Relaxed structures from a DFT study of these cases:
- a layer of atomic O on the Si-terminated PtSi(011) surface; axes b < a < c, 5.1 O atoms/nm²
- subsurface interstitial O under the Si-terminated PtSi(011) surface; axes b < a < c
- inward diffusion of O at the Si-terminated PtSi(011) surface; axes b < a < c
- outward diffusion of O at the Si-terminated PtSi(011) surface; axes b < a < c
- the transition state for diffusion of O into the Si-terminated PtSi(011) surface; axes b < a < c

They can include metastable forms, forms that only their symmetry keeps from distorting, and reference structures, such as a clean host or a free molecule. Many lattices were held, and may come from another functional. Learned potentials proposed many of the starting structures, and made any amorphous part.

A slab (4 O, 32 Pt and 32 Si atoms), relaxed in rev-vdW-DF2 with the first 20 atoms held:
68
Lattice="8.9815 0 0 -1.863 8.7861 0 0 0 24.9" pbc="T T F"
Si 0.197 2.176 5.5
Si 5.962 3.749 5.5
Si 3.756 6.569 5.5
Si 0.54 8.143 5.5
Pt 2.426 1.629 6.359
Pt 6.959 1.682 6.359
Pt 5.985 6.022 6.359
Pt 1.537 6.075 6.359
Pt -0.69 4.241 6.709
Pt 3.758 4.189 6.709
Pt -1.664 8.582 6.709
Pt 2.869 8.634 6.709
Si 4.755 2.121 7.567
Si 1.539 3.695 7.567
Si -0.667 6.514 7.567
Si 5.098 8.088 7.567
Si 1.659 0.991 8.597
Si 7.425 2.565 8.597
Si 5.218 5.384 8.597
Si 2.002 6.958 8.597
Pt 8.39 0.518 9.488
Pt 2.979 4.9 9.473
Pt 7.407 4.855 9.547
Pt 3.844 0.461 9.573
Pt -0.24 7.434 9.736
Pt 5.184 3.039 9.755
Pt 0.736 3.054 9.834
Pt 4.277 7.448 9.832
Si 6.154 0.952 10.589
Si 0.75 5.342 10.555
Si 2.985 2.593 10.713
Si 6.536 6.982 10.669
Si -0.178 1.444 11.753
Si 6.582 4.242 11.775
Si 3.415 5.787 11.764
Si 1.172 8.618 11.789
Pt -1.114 8.133 12.534
Pt 4.295 3.714 12.624
Pt 6.546 1.92 12.73
Pt -0.129 3.724 12.676
Pt 1.198 6.255 12.662
Pt 3.433 8.072 12.748
Pt 5.665 6.288 12.814
Pt 2.094 1.89 12.86
Si 4.282 1.363 13.728
Si -1.033 5.881 13.674
Si 5.675 8.603 13.665
Si 2.148 4.181 13.834
Si 7.812 3.268 14.811
Si 2.74 7.681 15.041
Pt 0.428 7.3 15.086
Pt 5.44 2.722 15.324
Pt 6.641 5.186 15.529
Pt 7.831 1.084 15.642
Pt 2.409 5.451 15.837
Pt 0.931 3.089 15.942
O -1.299 8.21 15.924
Pt 3.382 0.974 15.976
Si 4.469 4.648 16.549
Si -0.056 5.371 16.502
Pt 4.762 7.145 16.462
Si 5.8 0.607 16.815
Si 1.131 0.824 16.859
Si 7.029 7.398 17.347
Si 4.248 2.507 17.615
O -0.822 6.193 17.776
O 0.467 0.003 18.197
O 5.484 1.465 18.228

A slab (4 O, 32 Pt and 32 Si atoms), relaxed in rev-vdW-DF2 with the first 20 atoms held:
68
Lattice="8.9815 0 0 -1.863 8.7861 0 0 0 24.9" pbc="T T F"
Si 0.197 2.176 5.5
Si 5.962 3.749 5.5
Si 3.756 6.569 5.5
Si 0.54 8.143 5.5
Pt 2.426 1.629 6.359
Pt 6.959 1.682 6.359
Pt 5.985 6.022 6.359
Pt 1.537 6.075 6.359
Pt -0.69 4.241 6.709
Pt 3.758 4.189 6.709
Pt -1.664 8.582 6.709
Pt 2.869 8.634 6.709
Si 4.755 2.121 7.567
Si 1.539 3.695 7.567
Si -0.667 6.514 7.567
Si 5.098 8.088 7.567
Si 1.659 0.991 8.597
Si 7.425 2.565 8.597
Si 5.218 5.384 8.597
Si 2.002 6.958 8.597
Pt 3.858 0.459 9.519
Pt 8.386 0.528 9.511
Pt 2.982 4.93 9.522
Pt 7.407 4.865 9.534
Pt 5.213 3.033 9.769
Pt 0.737 3.073 9.807
Pt -0.235 7.426 9.775
Pt 4.297 7.463 9.799
Si 2.99 2.581 10.61
Si 6.165 0.95 10.667
Si 0.745 5.355 10.665
Si 6.533 6.982 10.685
Si 6.548 4.236 11.749
Si 1.127 8.603 11.73
Si -0.22 1.4 11.785
Si 3.384 5.807 11.788
Pt 4.295 3.672 12.525
Pt -0.171 3.723 12.593
Pt -1.129 8.116 12.586
Pt 3.389 8.125 12.602
Pt 2.056 1.891 12.71
Pt 5.619 6.289 12.82
Pt 6.59 1.873 12.893
Pt 1.18 6.304 12.898
Si 4.254 1.372 13.663
Si 2.13 4.125 13.668
Si -1.1 5.838 13.658
Si 5.677 8.534 13.843
Si 7.668 3.387 14.776
Si 2.353 7.541 14.866
Pt 5.39 2.789 15.297
Pt -0.107 7.414 15.324
Pt 2.568 5.227 15.644
Pt 6.63 5.402 15.647
Pt 3.431 0.773 15.778
O -0.06 2.913 15.78
Pt 4.484 7.289 15.862
Pt 8.217 0.442 16.005
Si 5.938 0.794 16.621
Si 1.12 3.69 16.739
Si 4.624 4.836 16.771
Si -0.7 5.994 17.168
Si -0.77 8.585 17.343
Si 4.255 2.6 17.552
O 0.221 4.747 17.709
Pt 2.053 1.877 17.882
O 5.462 1.481 18.087
O -0.862 7.181 18.318

A slab (4 O, 32 Pt and 32 Si atoms), relaxed in rev-vdW-DF2 with the first 20 atoms held:
68
Lattice="8.9815 0 0 -1.863 8.7861 0 0 0 24.9" pbc="T T F"
Si 0.197 2.176 5.5
Si 5.962 3.749 5.5
Si 3.756 6.569 5.5
Si 0.54 8.143 5.5
Pt 2.426 1.629 6.359
Pt 6.959 1.682 6.359
Pt 5.985 6.022 6.359
Pt 1.537 6.075 6.359
Pt -0.69 4.241 6.709
Pt 3.758 4.189 6.709
Pt -1.664 8.582 6.709
Pt 2.869 8.634 6.709
Si 4.755 2.121 7.567
Si 1.539 3.695 7.567
Si -0.667 6.514 7.567
Si 5.098 8.088 7.567
Si 1.659 0.991 8.597
Si 7.425 2.565 8.597
Si 5.218 5.384 8.597
Si 2.002 6.958 8.597
Pt 8.402 0.544 9.471
Pt 7.428 4.88 9.521
Pt 3.835 0.469 9.587
Pt 5.224 3.024 9.685
Pt 3.011 4.945 9.697
Pt -0.232 7.444 9.738
Pt 0.725 3.116 9.816
Pt 4.279 7.489 9.763
Si 6.157 0.959 10.63
Si 2.946 2.556 10.649
Si 0.764 5.384 10.645
Si 6.533 7.032 10.62
Si -0.225 1.463 11.738
Si 6.618 4.325 11.73
Si 1.08 8.662 11.786
Si 3.282 5.785 12.128
Pt 4.47 3.583 12.246
Pt -1.215 8.203 12.609
Pt -0.207 3.771 12.743
Pt 0.979 6.431 12.746
Pt 5.597 6.408 12.698
Pt 3.324 8.167 12.743
Pt 1.994 1.911 12.815
Pt 6.616 1.87 12.801
Si 4.257 1.538 13.597
O 3.19 4.834 13.633
Si -1.22 5.906 13.661
Si 5.64 8.556 13.829
Si 1.808 3.981 14.105
Si 7.753 3.455 14.969
Si 2.286 7.824 14.977
Pt 5.381 2.931 15.247
Pt -0.061 7.315 15.317
Pt 3.113 1.195 15.739
Pt 7.731 1.2 15.673
Pt 6.614 5.507 15.784
Pt 4.476 7.416 15.883
Pt 2.205 5.604 15.951
Pt 0.934 3.018 16.137
Si 0.882 0.535 16.439
Si 4.413 4.886 16.478
Si 5.54 0.786 16.592
Si 0.082 5.132 16.771
Si -1.417 6.998 17.349
Si 3.989 2.692 17.433
O -1.363 8.534 17.944
O 5.12 1.522 18.046
O -0.488 5.869 18.189

A slab (4 O, 32 Pt and 32 Si atoms), relaxed in rev-vdW-DF2 with the first 20 atoms held:
68
Lattice="8.9815 0 0 -1.863 8.7861 0 0 0 24.9" pbc="T T F"
Si 0.197 2.176 5.5
Si 5.962 3.749 5.5
Si 3.756 6.569 5.5
Si 0.54 8.143 5.5
Pt 2.426 1.629 6.359
Pt 6.959 1.682 6.359
Pt 5.985 6.022 6.359
Pt 1.537 6.075 6.359
Pt -0.69 4.241 6.709
Pt 3.758 4.189 6.709
Pt -1.664 8.582 6.709
Pt 2.869 8.634 6.709
Si 4.755 2.121 7.567
Si 1.539 3.695 7.567
Si -0.667 6.514 7.567
Si 5.098 8.088 7.567
Si 1.659 0.991 8.597
Si 7.425 2.565 8.597
Si 5.218 5.384 8.597
Si 2.002 6.958 8.597
Pt 8.359 0.544 9.434
Pt 2.955 4.931 9.448
Pt 3.861 0.417 9.548
Pt 7.424 4.827 9.463
Pt 5.169 3.045 9.741
Pt 0.74 3.067 9.824
Pt -0.297 7.421 9.764
Pt 4.375 7.397 10.018
Si 6.153 0.936 10.647
Si 2.96 2.544 10.623
Si 0.734 5.367 10.596
Si 6.592 7.061 10.928
Si 6.511 4.078 11.629
Si -0.217 1.469 11.722
Si 3.375 5.887 11.768
Si 1.135 8.661 11.77
O 6.51 5.749 12.213
Pt 4.197 3.687 12.427
Pt -0.197 3.773 12.606
Pt 1.136 6.34 12.731
Pt -1.164 8.277 12.682
Pt 2.051 1.929 12.788
Pt 6.615 1.91 12.798
Pt 3.37 8.185 12.752
Si -1.187 6.007 13.543
Si 4.306 1.526 13.647
Si 2.086 4.19 13.682
Pt 4.755 5.955 13.871
Si 5.664 8.345 13.855
Si 7.88 3.56 14.853
Si 2.456 7.991 15.038
Pt 5.525 3.062 15.175
Pt 0.12 7.426 15.233
Pt 2.501 5.636 15.51
Pt 7.892 1.261 15.554
Pt 1.076 3.074 15.75
Pt 3.284 1.294 15.816
Pt 6.886 5.627 15.797
Pt 4.597 7.643 16.056
Si 1.026 0.63 16.408
Si 4.634 5.067 16.433
Si 0.445 5.196 16.581
Si 5.762 1.033 16.673
Si -1.027 7.038 17.343
Si 4.143 2.903 17.397
O -1.096 8.585 17.915
O 5.349 1.849 18.079
O 0.031 5.945 18.064

A slab (4 O, 32 Pt and 32 Si atoms), relaxed in rev-vdW-DF2 with the first 20 atoms held:
68
Lattice="8.9815 0 0 -1.863 8.7861 0 0 0 24.9" pbc="T T F"
Si 0.197 2.176 5.5
Si 5.962 3.749 5.5
Si 3.756 6.569 5.5
Si 0.54 8.143 5.5
Pt 2.426 1.629 6.359
Pt 6.959 1.682 6.359
Pt 5.985 6.022 6.359
Pt 1.537 6.075 6.359
Pt -0.69 4.241 6.709
Pt 3.758 4.189 6.709
Pt -1.664 8.582 6.709
Pt 2.869 8.634 6.709
Si 4.755 2.121 7.567
Si 1.539 3.695 7.567
Si -0.667 6.514 7.567
Si 5.098 8.088 7.567
Si 1.659 0.991 8.597
Si 7.425 2.565 8.597
Si 5.218 5.384 8.597
Si 2.002 6.958 8.597
Pt 8.352 0.49 9.45
Pt 3.84 0.44 9.577
Pt 0.812 3.114 9.641
Pt 2.995 4.952 9.556
Pt 5.19 3.047 9.747
Pt 7.429 4.838 9.652
Pt -0.275 7.452 9.747
Pt 4.286 7.456 9.856
Si 6.109 0.961 10.631
Si 0.709 5.393 10.629
Si 3.011 2.579 10.687
Si 6.529 6.931 10.718
O 0.395 2.491 11.744
Si 8.523 1.071 11.77
Si 3.333 5.805 11.829
Si 1.092 8.533 11.78
Si 6.569 4.207 11.88
Pt 4.27 3.733 12.615
Pt -1.131 8.07 12.698
Pt 3.324 8.098 12.734
Pt 6.53 1.847 12.834
Pt 1.134 6.195 12.845
Pt 2.213 1.797 12.887
Pt 5.586 6.305 12.856
Pt -0.41 3.844 13.221
Si 4.304 1.414 13.739
Si 2.144 4.133 13.909
Si -1.241 5.888 13.915
Si 5.605 8.486 13.944
Si 2.389 7.815 15.006
Pt 5.391 2.879 15.336
Si 7.687 3.521 15.364
Pt 0.043 7.281 15.388
Pt 7.795 1.176 15.759
Pt 1.005 2.968 15.843
Pt 2.397 5.554 15.806
Pt 3.172 1.103 15.865
Pt 4.526 7.426 15.978
Pt 6.618 5.574 16.091
Si 0.942 0.527 16.517
Si 4.459 4.83 16.633
Si 5.632 0.779 16.703
Si 0.294 5.07 16.767
Si 4.022 2.614 17.528
Si -1.145 6.968 17.502
O -1.175 8.521 18.047
O 5.179 1.48 18.162
O -0.128 5.842 18.235

A slab (4 O, 32 Pt and 32 Si atoms), relaxed in rev-vdW-DF2 with the first 20 atoms held:
68
Lattice="8.9815 0 0 -1.863 8.7861 0 0 0 24.9" pbc="T T F"
Si 0.197 2.176 5.5
Si 5.962 3.749 5.5
Si 3.756 6.569 5.5
Si 0.54 8.143 5.5
Pt 2.426 1.629 6.359
Pt 6.959 1.682 6.359
Pt 5.985 6.022 6.359
Pt 1.537 6.075 6.359
Pt -0.69 4.241 6.709
Pt 3.758 4.189 6.709
Pt -1.664 8.582 6.709
Pt 2.869 8.634 6.709
Si 4.755 2.121 7.567
Si 1.539 3.695 7.567
Si -0.667 6.514 7.567
Si 5.098 8.088 7.567
Si 1.659 0.991 8.597
Si 7.425 2.565 8.597
Si 5.218 5.384 8.597
Si 2.002 6.958 8.597
Pt 8.354 0.463 9.43
Pt 2.972 4.942 9.501
Pt 3.87 0.484 9.57
Pt 7.408 4.866 9.603
Pt 5.178 3.045 9.719
Pt 0.703 3.074 9.739
Pt -0.205 7.439 9.656
Pt 4.255 7.477 9.828
Si 6.251 0.976 10.585
Si 2.929 2.609 10.631
Si 0.71 5.344 10.641
Si 6.518 7.005 10.639
Si 6.595 4.269 11.812
Si 3.338 5.909 11.766
Si 1.175 8.702 11.778
Pt -1.039 8.051 12.297
Pt 4.195 3.793 12.503
Pt 6.417 2.044 12.622
Pt 1.972 1.972 12.762
Pt 1.149 6.321 12.783
Pt 5.615 6.283 12.772
Pt 3.381 8.186 12.846
Si 8.617 1.235 12.889
Pt -0.234 3.734 13.062
Si 4.251 1.545 13.606
Si -1.131 5.985 13.692
Si 2.114 4.232 13.778
O 8.27 0.414 14.359
Si 5.292 7.958 14.458
Si 2.238 7.968 15.018
Pt 5.294 3.059 15.193
Si 7.638 3.687 15.26
Pt -0.158 7.46 15.397
Pt 2.945 1.206 15.609
Pt 2.206 5.712 15.631
Pt 6.386 5.974 15.73
Pt 7.483 1.62 16.351
Pt 1.033 3.104 16.376
Si 4.315 5.093 16.398
Pt 4.162 7.805 16.491
Si 0.698 0.719 16.705
Si 0.183 5.274 16.746
Si 5.229 1.254 16.89
Si 3.406 3.079 17.149
Si -1.406 7.082 17.428
O 4.349 2.002 18.124
O -0.463 5.918 18.171
O -1.324 8.562 18.151

A slab (4 O, 32 Pt and 32 Si atoms), relaxed in rev-vdW-DF2 with the first 20 atoms held:
68
Lattice="8.9815 0 0 -1.863 8.7861 0 0 0 24.9" pbc="T T F"
Si 0.197 2.176 5.5
Si 5.962 3.749 5.5
Si 3.756 6.569 5.5
Si 0.54 8.143 5.5
Pt 2.426 1.629 6.359
Pt 6.959 1.682 6.359
Pt 5.985 6.022 6.359
Pt 1.537 6.075 6.359
Pt -0.69 4.241 6.709
Pt 3.758 4.189 6.709
Pt -1.664 8.582 6.709
Pt 2.869 8.634 6.709
Si 4.755 2.121 7.567
Si 1.539 3.695 7.567
Si -0.667 6.514 7.567
Si 5.098 8.088 7.567
Si 1.659 0.991 8.597
Si 7.425 2.565 8.597
Si 5.218 5.384 8.597
Si 2.002 6.958 8.597
Pt 3.858 0.447 9.523
Pt 8.396 0.522 9.517
Pt 2.978 4.946 9.545
Pt 7.41 4.879 9.536
Pt 0.75 3.08 9.729
Pt 5.207 3.059 9.742
Pt -0.244 7.418 9.784
Pt 4.306 7.463 9.829
Si 6.157 0.958 10.606
Si 2.987 2.583 10.612
Si 0.742 5.355 10.678
Si 6.534 6.972 10.745
Si 1.115 8.592 11.742
Si -0.23 1.355 11.81
Si 6.6 4.219 11.781
Si 3.367 5.841 11.82
Pt -0.043 3.663 12.333
Pt 4.306 3.746 12.516
Pt 2.101 1.877 12.712
Pt 6.538 1.89 12.746
Pt -1.165 8.115 12.661
Pt 3.393 8.113 12.66
Pt 1.128 6.336 12.871
Pt 5.704 6.253 12.921
Si 4.313 1.48 13.601
Si 2.103 4.121 13.704
Si 5.623 8.592 13.886
Si -1.135 5.882 13.966
O -0.724 4.263 14.321
Si 2.309 7.847 14.873
Pt 5.362 2.951 15.257
Pt -0.042 7.319 15.474
Pt 3.008 1.08 15.571
Pt 2.358 5.569 15.574
Pt 7.704 1.276 15.768
Si 7.672 3.62 15.785
Pt 4.385 7.613 15.977
Pt 6.49 5.76 16.136
Pt 1.122 2.918 16.508
Si 0.787 0.521 16.584
Si 5.39 0.955 16.633
Si 4.372 4.968 16.614
Si 0.511 5.185 16.956
Si 3.598 2.819 17.193
Si -1.172 6.971 17.586
O 4.643 1.648 17.983
O -1.272 8.529 18.118
O -0.064 5.964 18.348

A slab (4 O, 32 Pt and 32 Si atoms), relaxed in rev-vdW-DF2 with the first 20 atoms held:
68
Lattice="8.9815 0 0 -1.863 8.7861 0 0 0 24.9" pbc="T T F"
Si 0.197 2.176 5.5
Si 5.962 3.749 5.5
Si 3.756 6.569 5.5
Si 0.54 8.143 5.5
Pt 2.426 1.629 6.359
Pt 6.959 1.682 6.359
Pt 5.985 6.022 6.359
Pt 1.537 6.075 6.359
Pt -0.69 4.241 6.709
Pt 3.758 4.189 6.709
Pt -1.664 8.582 6.709
Pt 2.869 8.634 6.709
Si 4.755 2.121 7.567
Si 1.539 3.695 7.567
Si -0.667 6.514 7.567
Si 5.098 8.088 7.567
Si 1.659 0.991 8.597
Si 7.425 2.565 8.597
Si 5.218 5.384 8.597
Si 2.002 6.958 8.597
Pt 3.846 0.464 9.499
Pt 8.363 0.523 9.533
Pt 2.989 4.936 9.544
Pt 7.38 4.856 9.587
Pt 0.77 3.037 9.69
Pt 5.189 3.036 9.761
Pt -0.265 7.414 9.767
Pt 4.296 7.465 9.802
Si 0.783 5.373 10.611
Si 6.145 0.967 10.677
Si 2.982 2.612 10.676
Si 6.472 6.914 10.772
Si 1.04 8.669 11.711
Si -0.265 1.452 11.783
Si 6.5 4.279 11.862
Si 3.316 5.843 11.875
Pt -0.192 3.812 12.174
Pt 4.302 3.771 12.54
Pt -1.253 8.153 12.484
Pt 3.325 8.207 12.531
Pt 2.006 1.952 12.749
Pt 1.106 6.373 12.802
Pt 6.574 1.922 12.862
Pt 5.633 6.301 13.036
Si 4.286 1.548 13.598
Si -1.037 5.514 13.868
Si 5.705 8.662 13.873
Si 1.372 3.526 14.442
Si 2.22 7.616 14.739
O -0.263 4.13 14.815
Pt 2.923 5.247 14.786
Pt -0.235 7.453 15.047
Pt 5.35 2.962 15.408
Pt 3.093 0.921 15.517
Pt 4.454 7.493 15.693
Pt 7.751 1.164 15.956
Pt 6.66 5.625 16.105
Si 7.831 3.539 16.209
Si 5.421 0.765 16.562
Si 0.812 0.199 16.686
Si 4.409 5.138 16.739
Pt 1.176 2.582 16.795
Si 1.997 4.795 17.006
Si 3.708 2.58 17.192
Si -0.463 6.573 17.199
O 0.978 5.928 17.711
O 4.722 1.415 17.983
O -0.855 7.965 18.043

A slab (4 O, 32 Pt and 32 Si atoms), relaxed in rev-vdW-DF2 with the first 20 atoms held:
68
Lattice="8.9815 0 0 -1.863 8.7861 0 0 0 24.9" pbc="T T F"
Si 0.197 2.176 5.5
Si 5.962 3.749 5.5
Si 3.756 6.569 5.5
Si 0.54 8.143 5.5
Pt 2.426 1.629 6.359
Pt 6.959 1.682 6.359
Pt 5.985 6.022 6.359
Pt 1.537 6.075 6.359
Pt -0.69 4.241 6.709
Pt 3.758 4.189 6.709
Pt -1.664 8.582 6.709
Pt 2.869 8.634 6.709
Si 4.755 2.121 7.567
Si 1.539 3.695 7.567
Si -0.667 6.514 7.567
Si 5.098 8.088 7.567
Si 1.659 0.991 8.597
Si 7.425 2.565 8.597
Si 5.218 5.384 8.597
Si 2.002 6.958 8.597
Pt 3.858 0.463 9.529
Pt 8.398 0.514 9.455
Pt 2.954 4.917 9.472
Pt 7.41 4.839 9.597
Pt 5.159 3.039 9.72
Pt -0.22 7.44 9.752
Pt 4.299 7.449 9.815
Pt 0.74 3.064 9.877
Si 6.179 0.967 10.57
Si 2.984 2.587 10.684
Si 0.722 5.345 10.693
Si 6.558 6.989 10.664
Si -0.143 1.474 11.727
Si 3.318 5.788 11.75
Si 1.133 8.581 11.739
Si 6.447 4.321 11.757
Pt 4.312 3.729 12.614
Pt -1.109 8.159 12.572
Pt 3.341 8.241 12.591
Pt 6.65 1.933 12.669
Pt 5.427 6.524 12.719
Pt 2.182 1.816 12.813
Pt 1.26 6.274 12.845
O 7.611 4.864 12.857
Pt 0.16 3.51 13.029
Si 4.397 1.458 13.63
Si 5.718 8.678 13.774
Si 2.269 4.094 13.917
Si 7.549 6.208 13.894
Si 2.53 7.689 14.846
Pt 5.664 2.811 15.208
Si 8.061 3.311 15.184
Pt 0.202 7.163 15.37
Pt 4.71 7.301 15.728
Pt 3.373 0.963 15.754
Pt 7.966 1.052 15.797
Pt 2.553 5.458 15.781
Pt 6.968 5.367 16.045
Pt 1.291 2.812 16.088
Si 4.717 4.784 16.42
Si 1.129 0.36 16.496
Si 5.748 0.641 16.583
Si 0.472 4.921 16.791
Si 4.191 2.599 17.333
Si -0.924 6.826 17.533
O 5.271 1.404 18.016
O -0.966 8.393 18.048
O 0.137 5.739 18.258

A slab (4 O, 32 Pt and 32 Si atoms), relaxed in rev-vdW-DF2 with the first 20 atoms held:
68
Lattice="8.9815 0 0 -1.863 8.7861 0 0 0 24.9" pbc="T T F"
Si 0.197 2.176 5.5
Si 5.962 3.749 5.5
Si 3.756 6.569 5.5
Si 0.54 8.143 5.5
Pt 2.426 1.629 6.359
Pt 6.959 1.682 6.359
Pt 5.985 6.022 6.359
Pt 1.537 6.075 6.359
Pt -0.69 4.241 6.709
Pt 3.758 4.189 6.709
Pt -1.664 8.582 6.709
Pt 2.869 8.634 6.709
Si 4.755 2.121 7.567
Si 1.539 3.695 7.567
Si -0.667 6.514 7.567
Si 5.098 8.088 7.567
Si 1.659 0.991 8.597
Si 7.425 2.565 8.597
Si 5.218 5.384 8.597
Si 2.002 6.958 8.597
Pt 3.871 0.461 9.479
Pt 8.369 0.492 9.457
Pt 2.959 4.932 9.489
Pt 5.199 3.069 9.692
Pt 7.396 4.837 9.685
Pt -0.26 7.422 9.761
Pt 4.294 7.445 9.806
Pt 0.707 3.046 9.86
Si 6.157 0.954 10.566
Si 3.019 2.649 10.56
Si 0.719 5.335 10.712
Si 6.517 6.966 10.742
Si -0.216 1.594 11.727
Si 1.085 8.626 11.668
Si 3.346 5.811 11.792
Si 6.617 4.155 11.908
Pt 2.139 1.999 12.602
Pt 4.361 3.809 12.595
Pt -1.139 8.215 12.55
Pt 3.292 8.19 12.568
Pt 6.559 1.832 12.697
O 7.887 4.534 12.927
Pt 1.233 6.297 12.881
Pt 5.523 6.453 12.878
Si 4.287 1.515 13.564
Si -1.233 5.997 13.709
Si 1.625 4.064 13.793
Si 5.56 8.619 13.9
Pt 0.047 2.197 14.197
Si 2.335 7.677 14.794
Pt 5.301 2.871 15.312
Pt -0.122 7.359 15.294
Pt 3.183 0.901 15.57
Pt 2.279 5.397 15.634
Si 7.681 3.381 15.786
Pt 6.587 5.521 15.874
Pt 7.478 1.016 15.971
Pt 4.329 7.321 16.014
Si 0.741 0.406 16.623
Pt 1.395 2.682 16.624
Si 4.418 4.883 16.629
Si 5.292 0.698 16.794
Si 0.462 4.763 16.995
Si 3.67 2.722 17.335
Si -1.14 6.794 17.369
O 4.597 1.493 18.122
O -1.314 8.275 18.074
O -0.104 5.778 18.202

A slab (4 O, 32 Pt and 32 Si atoms), relaxed in rev-vdW-DF2 with the first 20 atoms held:
68
Lattice="8.9815 0 0 -1.863 8.7861 0 0 0 24.9" pbc="T T F"
Si 0.197 2.176 5.5
Si 5.962 3.749 5.5
Si 3.756 6.569 5.5
Si 0.54 8.143 5.5
Pt 2.426 1.629 6.359
Pt 6.959 1.682 6.359
Pt 5.985 6.022 6.359
Pt 1.537 6.075 6.359
Pt -0.69 4.241 6.709
Pt 3.758 4.189 6.709
Pt -1.664 8.582 6.709
Pt 2.869 8.634 6.709
Si 4.755 2.121 7.567
Si 1.539 3.695 7.567
Si -0.667 6.514 7.567
Si 5.098 8.088 7.567
Si 1.659 0.991 8.597
Si 7.425 2.565 8.597
Si 5.218 5.384 8.597
Si 2.002 6.958 8.597
Pt 3.856 0.447 9.528
Pt 8.397 0.522 9.512
Pt 2.976 4.945 9.544
Pt 7.41 4.879 9.536
Pt 0.75 3.079 9.732
Pt 5.205 3.06 9.742
Pt -0.244 7.419 9.784
Pt 4.306 7.46 9.825
Si 6.156 0.956 10.599
Si 2.988 2.587 10.619
Si 0.742 5.356 10.68
Si 6.534 6.972 10.743
Si 1.111 8.593 11.745
Si -0.226 1.358 11.803
Si 6.595 4.22 11.779
Si 3.363 5.835 11.822
Pt -0.047 3.667 12.333
Pt 4.308 3.748 12.531
Pt 3.393 8.113 12.647
Pt 2.097 1.884 12.718
Pt 6.541 1.887 12.737
Pt -1.165 8.114 12.655
Pt 1.126 6.33 12.878
Pt 5.698 6.257 12.917
Si 4.315 1.47 13.585
Si 2.102 4.123 13.726
Si 5.628 8.595 13.877
Si -1.143 5.889 13.969
O -0.738 4.264 14.311
Si 2.314 7.812 14.858
Pt 5.368 2.933 15.249
Pt -0.043 7.325 15.473
Pt 3.044 1.056 15.563
Pt 2.329 5.546 15.624
Pt 7.709 1.264 15.769
Si 7.675 3.601 15.776
Pt 4.403 7.569 15.938
Pt 6.513 5.743 16.161
Pt 1.173 2.914 16.458
Si 0.806 0.531 16.576
Si 5.408 0.913 16.617
Si 4.383 4.962 16.606
Si 0.412 5.152 16.936
Si 3.638 2.799 17.178
Si -1.168 6.994 17.598
O 4.669 1.616 17.97
O -1.254 8.554 18.121
O -0.082 5.959 18.35
